Calculated properties

## orthorhombic Co6Al5Ge in Cmmm, Cu_Co center (14-fold site), 16.7% Cu substitution
DFT (LDA) results
DOS near EF (about ±0.4 eV): 0.619 states/eV per atom
spin polarisation near the Fermi level: 2.34 %

## Cu3Au-type CrPt3
HISS results
DOS near EF (about ±0.4 eV): 0.824 states/eV per atom
spin polarisation near the Fermi level: 43.95 %
largest on-site spin moment: 3.594 Bohr magnetons
measured: ordered moment 2.22 μB (for Cr, 300 K, ordered alloy)

## tetragonal Au5AgSi in P4/mmm, neutral Ag_i center, calculated in a cell of 28 atoms
DFT (r2SCAN) results
DOS near EF (about ±0.4 eV): 0.278 states/eV per atom

## RuPt2Ni2Al5 in P4mm, Sn substituting for Al (site 2 of 5), 20% Sn
DFT-PBEsol results
DOS near EF (about ±0.4 eV): 0.406 states/eV per atom

## BaMgAg2In in I-4m2, Cs substituting for Ba, 1 in 5
HLE17 results
DOS near EF (about ±0.4 eV): 0.541 states/eV per atom

## orthorhombic La5Rh2Au in Fmmm
hybrid DFT (HSE06) results
DOS near EF (about ±0.4 eV): 0.891 states/eV per atom

## tetragonal ZrAg5 in P4/mmm, Cd_Ag center (site 3 of 3), substituted fraction x = 1/20
DFT (LDA) results
DOS near EF (about ±0.4 eV): 0.499 states/eV per atom

## hexagonal Ti3Co2Cu3 in P-62m, Ag_Cu center, substituted fraction x = 1/9
DFT (LDA) results
DOS near EF (about ±0.4 eV): 0.728 states/eV per atom

## GeSi9C2 in Pmm2, P substituting for Si (site 2 of 9), 1 in 36
DFT-PBEsol results
DOS near EF (about ±0.4 eV): 0.116 states/eV per atom

## rhombohedral FeCo3Ni in R3m
DFT-PBEsol results
DOS near EF (about ±0.4 eV): 1.197 states/eV per atom
spin polarisation near the Fermi level: -44.70 %
largest on-site spin moment: 2.320 Bohr magnetons

## Ge7Si3C4 in Cm, neutral Ge interstitial, 42-atom cell
GFN1-xTB (tight binding) results
DOS near EF (about ±0.4 eV): 0.176 states/eV per atom

## L10 NiFe in P4/mmm
optB86b-vdW results
DOS near EF (about ±0.4 eV): 0.849 states/eV per atom
spin polarisation near the Fermi level: -27.29 %
largest on-site spin moment: 2.548 Bohr magnetons
measured: Fe0.5Ni0.5 (alloy, Fm-3m): ordered moment 2.54 μB (single crystal, for Fe, 300 K, disordered, neutron scattering)

## tetragonal Pt5GaBi in P4/mmm, Pb_Bi center, substituted fraction x = 1/4
TM results
DOS near EF (about ±0.4 eV): 0.409 states/eV per atom

## monoclinic HfPdSi in P2_1/m, neutral V_Pd center (next to 5 Hf, 3 Pd and 4 Si), calculated in a cell of 36 atoms
DFT-PBEsol results
DOS near EF (about ±0.4 eV): 0.342 states/eV per atom

## Ti2AlC MAX phase in P63/mmc, V substituting for Al, 1 in 8
HSEsol results
DOS near EF (about ±0.4 eV): 0.335 states/eV per atom
spin polarisation near the Fermi level: 4.41 %
total spin moment ms of the cell: 1.797 Bohr magnetons
largest on-site spin moment: 2.265 Bohr magnetons

## Hf3Fe4In in C2/m
hybrid DFT (HSE06) results
DOS near EF (about ±0.4 eV): 0.460 states/eV per atom

## tetragonal Ca2RhNi3Sb4 in P-4m2, neutral V_Sb center (site 3 of 3), calculated in a cell of 30 atoms
DFT (LDA) results
DOS near EF (about ±0.4 eV): 0.613 states/eV per atom

## trigonal MgInVCl6 in P312
r2SCAN+rVV10 results
remark: doubtful: the run may have ended in a false, metastable or unconverged electronic or spin state
DOS near EF (about ±0.4 eV): 0.385 states/eV per atom
spin polarisation near the Fermi level: 85.69 %
largest on-site spin moment: 2.061 Bohr magnetons

## cubic ordered Si0.5Sn0.375Ge0.125 in P-43m, Ga_Si center, 25% Ga substitution
DFT (r2SCAN) results
DOS near EF (about ±0.4 eV): 0.315 states/eV per atom

## hexagonal TiAl2 in P6_3/mmc, neutral V_Al center (site 2 of 2), calculated in a cell of 36 atoms
MS-PBEl results
DOS near EF (about ±0.4 eV): 0.605 states/eV per atom

## trigonal Zr6RuTe2 in P31m, I_Te center, substituted fraction x = 1/6
SOGGA results
DOS near EF (about ±0.4 eV): 0.818 states/eV per atom

## La3In4Ge in I4/mcm
r2SCAN+SOC results
DOS near EF (about ±0.4 eV): 0.614 states/eV per atom

## monoclinic Mg4Ni5Sn6 in Cm, neutral V_Mg center (site 4 of 4), calculated in a cell of 45 atoms
DFT (r2SCAN) results
DOS near EF (about ±0.4 eV): 0.478 states/eV per atom

## Hf8C3N3S2 in P-3m1, neutral N vacancy (site 2 of 2), 48-atom cell
HISS results
DOS near EF (about ±0.4 eV): 0.262 states/eV per atom